Simulation summary

| compound | case | theory | remark | Rh-C distance in the transition state (breaking bond) [Å] | magnitude of the transition state's imaginary frequency (rigid slab) [cm-1] | net Bader charge on the adsorbate in the transition state [e] | zero-point correction to the forward barrier [eV] |
|---|---|---|---|---|---|---|---|
| reaction Rh(cod)(Cp)* → Rh(Cp)* + cod* on Rh(211) precovered with 7.9 O per nm² | 1.78 nm² cell, cod: 1,5-cyclooctadiene | rev-vdW-DF2 | DFT didn't follow the whole path | 3.11 | 65 | 0.89 | 0.06 |